DFT results

[r²SCAN] amorphous Ga-Zn oxide (Ga:Zn = 2:1), O atom (bonded to 1 Ga and 3 Zn; 2.80 Å from the defect) at interstitial H (charge -1; as H on metal; nearest metals Ga at 1.5 Å, Ga at 2.6 Å, Ga at 2.8 Å, Ga at 3.1 Å and Zn at 3.1 Å) (remark: not checked against measurements; a learned potential made the glass; usually not the lowest form at this charge; includes a lasting rearrangement of the glass; without the cell's charged background, about 0.2 eV higher per unit of positive charge; with the core hole its sign may differ): initial-state O 1s core-level shift (CLS) from the mean O binding energy in the defect-free film = 0.24 eV, initial-state O 1s core-level shift (CLS) from the same atom's binding energy in the pristine structure = -0.17 eV
[r²SCAN] amorphous InZnO_x (In/Zn = 5/1), O atom (bonded to 3 In and 1 Zn; 2.79 Å from the defect) at an O vacancy holding two H (charge 0; as two H on metals; the missing O was bonded to 3 In; nearest metals In at 2.0 Å, In at 2.1 Å, In at 2.2 Å, In at 3.3 Å and Zn at 3.3 Å) (remark: not checked against measurements; a learned potential made the glass; with the core hole its sign may differ): initial-state O 1s core-level shift (CLS) from the mean O binding energy in the defect-free film = 0.08 eV, initial-state O 1s core-level shift (CLS) from the same atom's binding energy in the pristine structure = 0.13 eV
[r²SCAN] amorphous GaZnO_x (Ga/Zn = 1/5), O atom (of a hydroxyl; neighbours Zn at 1.95 Å (which has 4 O), Zn at 2.00 Å (4 O); H at 0.983 Å; 0.98 Å from the defect) at interstitial H (charge +1; as a hydroxyl; nearest metals Zn at 2.4 Å, Zn at 2.6 Å, Zn at 3.1 Å, Ga at 3.1 Å and Zn at 3.1 Å) (remark: not checked against measurements; a learned potential made the glass; without the cell's charged background, about 0.2 eV higher per unit of positive charge; with the core hole its sign may differ): initial-state O 1s core-level shift (CLS) from the mean O binding energy in the defect-free film = 0.60 eV, initial-state O 1s core-level shift (CLS) from the same atom's binding energy in the pristine structure = 1.01 eV
[r²SCAN] amorphous In-Ga-Zn oxide (In:Ga:Zn = 2:3:1), O atom (bonded to 3 In; 2.86 Å from the defect) at an O vacancy holding one H (charge +1; as H on metal; the missing O was bonded to 2 In, 1 Ga and 1 Zn; nearest metals Ga at 2.1 Å, In at 2.2 Å, Zn at 2.3 Å, In at 2.9 Å and Ga at 3.5 Å) (remark: not checked against measurements; a learned potential made the glass; without the cell's charged background, about 0.2 eV higher per unit of positive charge; with the core hole its sign may differ): initial-state O 1s core-level shift (CLS) from the mean O binding energy in the defect-free film = -0.31 eV, initial-state O 1s core-level shift (CLS) from the same atom's binding energy in the pristine structure = 0.13 eV
[r²SCAN] amorphous In-Ga-Zn oxide (In:Ga:Zn = 3:2:1), O vacancy (charge 0) (remark: not checked against measurements; a learned potential made the glass; with the core hole its sign may differ; some sites may ionize in a larger cell; some sites aren't minima in HSE06; some sites include a lasting rearrangement of the glass): ΔBE(O 1s) (initial state, with defect minus without for the same atoms, mean over O at r ≤ 4 Å from the defect, 32-site average) = 0.03 eV, initial-state O 1s BE shift (avg. over O within 4 Å of the defect vs. same atoms without it, min. of 32 sites) = -0.10 eV, highest of 32 per-site averages of the initial-state O 1s XPS binding energy shift for oxygen within 4 Å of the defect, with respect to the same atoms in its absence = 0.27 eV, 1σ dispersion of the initial-state O 1s binding energy shift among 32 sites, averaged per site over O within 4 Å of the defect, relative to the same atoms without the defect = 0.09 eV
[r²SCAN] a-In–Ga–Zn–O with cation ratio In:Ga:Zn = 10:1:1, O atom (bonded to 2 In and 1 Ga; 2.64 Å from the defect) at interstitial H (charge -1; as H on metal; nearest metals Ga at 1.6 Å, In at 2.9 Å, In at 3.1 Å, Zn at 3.2 Å and In at 3.3 Å) (remark: not checked against measurements; a learned potential made the glass; the structure isn't a minimum in HSE06; usually not the lowest form at this charge; without the cell's charged background, about 0.2 eV higher per unit of positive charge; with the core hole its sign may differ): initial-state O 1s core-level shift (CLS) from the mean O binding energy in the defect-free film = -0.24 eV, initial-state O 1s core-level shift (CLS) from the same atom's binding energy in the pristine structure = -0.22 eV
[r²SCAN] amorphous GaZnO_x (Ga/Zn = 1/2), O atom (bonded to 1 Ga and 3 Zn; 3.58 Å from the defect) at an O vacancy (charge +2; the missing O was bonded to 4 Zn; nearest metals Zn at 2.2 Å, Zn at 2.6 Å, Zn at 2.8 Å, Ga at 3.1 Å and Zn at 3.3 Å) (remark: not checked against measurements; a learned potential made the glass; includes a lasting rearrangement of the glass; without the cell's charged background, about 0.2 eV higher per unit of positive charge; with the core hole its sign may differ): initial-state O 1s core-level shift (CLS) from the mean O binding energy in the defect-free film = 0.69 eV, initial-state O 1s core-level shift (CLS) from the same atom's binding energy in the pristine structure = 0.01 eV
[r²SCAN] amorphous GaZnO_x (Ga/Zn = 5/1), O atom (bonded to 3 Ga; 2.75 Å from the defect) at an O vacancy holding two H (charge +2; as one H on metal and a hydroxyl; the missing O was bonded to 3 Ga; nearest metals Ga at 1.8 Å, Ga at 2.0 Å, Ga at 2.2 Å, Ga at 3.1 Å and Zn at 3.6 Å) (remark: not checked against measurements; a learned potential made the glass; without the cell's charged background, about 0.2 eV higher per unit of positive charge; with the core hole its sign may differ): initial-state O 1s core-level shift (CLS) from the mean O binding energy in the defect-free film = 0.10 eV, initial-state O 1s core-level shift (CLS) from the same atom's binding energy in the pristine structure = 0.27 eV
[r²SCAN] non-crystalline In₂O₃, O atom (bonded to 4 In; 2.62 Å from the defect) at an O vacancy holding one H (charge +1; as H on metal; the missing O was bonded to 4 In; nearest metals In at 2.2 Å, In at 2.3 Å, In at 2.3 Å, In at 2.6 Å and In at 3.9 Å) (remark: not checked against measurements; a learned potential made the glass; without the cell's charged background, about 0.2 eV higher per unit of positive charge; with the core hole its sign may differ): initial-state O 1s core-level shift (CLS) from the mean O binding energy in the defect-free film = 0.52 eV, initial-state O 1s core-level shift (CLS) from the same atom's binding energy in the pristine structure = 0.36 eV
[r²SCAN] amorphous InGaO_x (In/Ga = 2/1), O atom (bonded to 2 In and 1 Ga; 2.60 Å from the defect) at interstitial H (charge -1; as H on metal; nearest metals In at 1.9 Å, In at 2.3 Å, Ga at 3.0 Å, Ga at 3.1 Å and In at 3.2 Å) (remark: not checked against measurements; a learned potential made the glass; usually not the lowest form at this charge; without the cell's charged background, about 0.2 eV higher per unit of positive charge; with the core hole its sign may differ): initial-state O 1s core-level shift (CLS) from the mean O binding energy in the defect-free film = -0.67 eV, initial-state O 1s core-level shift (CLS) from the same atom's binding energy in the pristine structure = -0.40 eV
[r²SCAN] amorphous InZnO_x (In/Zn = 1/1), O atom (bonded to 3 In and 1 Zn; 3.23 Å from the defect) at an O vacancy with one H 4.2 Å away (charge +1; as H on metal; the missing O was bonded to 3 In and 1 Zn; the metals nearest to the vacant site are In at 2.0 Å, In at 2.3 Å, In at 2.5 Å, Zn at 2.6 Å and Zn at 2.6 Å) (remark: not checked against measurements; a learned potential made the glass; without the cell's charged background, about 0.2 eV higher per unit of positive charge; with the core hole its sign may differ): initial-state O 1s core-level shift (CLS) from the mean O binding energy in the defect-free film = -0.47 eV, initial-state O 1s core-level shift (CLS) from the same atom's binding energy in the pristine structure = -0.11 eV
[r²SCAN] amorphous InGaO_x (In/Ga = 1/5), O atom (bonded to 1 In and 2 Ga; 3.28 Å from the defect) at interstitial H (charge -1; as a hydroxyl; nearest metals Ga at 2.6 Å, Ga at 2.6 Å, Ga at 2.7 Å, Ga at 2.8 Å and Ga at 3.0 Å) (remark: not checked against measurements; a learned potential made the glass; metals trap two of the electrons, and in HSE06 such forms are almost never as stable as charge +1; includes a lasting rearrangement of the glass; without the cell's charged background, about 0.2 eV higher per unit of positive charge; with the core hole its sign may differ): initial-state O 1s core-level shift (CLS) from the mean O binding energy in the defect-free film = -0.27 eV, initial-state O 1s core-level shift (CLS) from the same atom's binding energy in the pristine structure = 0.11 eV